Computed values

HSE06 predicts that Nb2Pt (101) (space group I4/mcm) (8.0 Å thick film) has a N(E) within ~0.2 eV of E_F of 0.697 states/eV per atom. r²SCAN predicts that Au2Ni3Sn2 (10-11) (space group R-3m) (11.0 Å thick film) has a N(E) within ~0.2 eV of E_F of 0.575 states/eV per atom. PBEsol predicts that SrRhCoAs2 (space group I-4m2) has a N(E) within ~0.2 eV of E_F of 0.760 states/eV per atom, a G_VRH of 36.15 GPa, a modulus of elasticity (Hill average) of 95.23 GPa, a C11 of 154.3 GPa, a C12 of 60.64 GPa and a C13 of 70.34 GPa. r²SCAN gives Mg3Y3Ir2Au (10-10) (space group P-62m) (6.4 Å thick film) a N(E) within ~0.2 eV of E_F of 0.555 states/eV per atom. PBEsol gives the (10-10) surface of Mg4Rh2PtAu (space group R-3m) (5.1 Å film) a N(E) within ~0.2 eV of E_F of 0.522 states/eV per atom. PBEsol+SOC predicts that IrCo2Pt (11-20) (space group R-3m) (5.3 Å thick film) has a N(E) within ~0.2 eV of E_F of 1.549 states/eV per atom, a largest on-site spin moment of 1.949 Bohr magnetons and a maximum absolute local orbital moment of 0.094 Bohr magnetons. HSE06 predicts that GaGe2Bi (110) (space group I-42d) (8.5 Å thick film) has a N(E) within ~0.2 eV of E_F of 0.084 states/eV per atom. HISS gives ScGe2 (001) (space group Cmcm) (5.7 Å thick film) a N(E) within ~0.2 eV of E_F of 0.328 states/eV per atom. HSE06 predicts that ScAuCuGa (space group F-43m) has a N(E) within ~0.2 eV of E_F of 0.266 states/eV per atom and a Fermi velocity averaged over the Fermi surface of 7.580 10⁵ m/s. PBEsol predicts that VNiGa2 (space group P4/mmm) has a N(E) within ~0.2 eV of E_F of 0.530 states/eV per atom, a Fermi velocity averaged over the Fermi surface of 3.415 10⁵ m/s, a G_VRH of 66.46 GPa, a modulus of elasticity (Hill average) of 176.7 GPa, a C11 of 270.0 GPa and a C12 of 94.34 GPa. PBEsol gives the (100) surface of MgPd7Sb2As2 (space group C2/m) (8.1 Å film) a N(E) within ~0.2 eV of E_F of 0.398 states/eV per atom. PBEsol predicts that Mn2Ga5 (100) (space group P4/mbm) (8.7 Å thick film) has a N(E) within ~0.2 eV of E_F of 0.476 states/eV per atom, a spin polarisation in the vicinity of the Fermi level of -29.22 % and a largest on-site spin moment of 2.850 Bohr magnetons. PBEsol predicts that Ti3Co2Ga3 (10-10) (space group P-62m) (17.1 Å thick film) has a N(E) within ~0.2 eV of E_F of 0.705 states/eV per atom. PBEsol predicts that Y6GaAs2 (10-10) (space group P-62m) (20.3 Å thick film) has a N(E) within ~0.2 eV of E_F of 1.329 states/eV per atom. PBEsol gives TlMnVCl6 (space group P312) a N(E) within ~0.2 eV of E_F of 0.733 states/eV per atom, a spin polarisation in the vicinity of the Fermi level of 100 %, a G_VRH of 9.18 GPa, a modulus of elasticity (Hill average) of 24.20 GPa, a C11 of 45.52 GPa and a C12 of 20.54 GPa. AM05 gives Sc4Pt2AgZn (11-20) (space group R-3m) (4.7 Å thick film) a N(E) within ~0.2 eV of E_F of 0.888 states/eV per atom.